{"formula": "titanium disilicide (TiSi2)", "sg": "No. 63", "case": "off-center H on the Si site, Si site, Wyckoff 4c, nearest neighbor Si, d_NN = 2.38 Å", "xc": "RPBE", "remark": "not checked against measurements", "formation energy relative to the most stable H site in the extreme Ti-rich limit, where a native defect has zero formation energy [eV]": 0.00, "formation energy relative to the most stable H site in the extreme Si-rich limit, where a native defect has zero formation energy [eV]": 0.50, "formation energy above that of the most favorable H site, for chemical potentials at the middle of their allowed range [eV]": 0.00}